DFT-r2SCAN predicts that MnFeIrSn [Pmmm] has a Poisson's ratio (Hill average) of 0.312, a longitudinal speed of sound in a polycrystal of 4.709 km/s, a transverse speed of sound in a polycrystal of 2.459 km/s and an elastic Debye temperature of 331.4 K.
DFT-r2SCAN predicts that CaPd₂Ag₄ [I4/mmm] has a lattice constant a of 6.916 Å, a lattice constant c of 5.413 Å, a density of 8.779 g/cm³ and a mean distance to the nearest neighbour of 2.766 Å.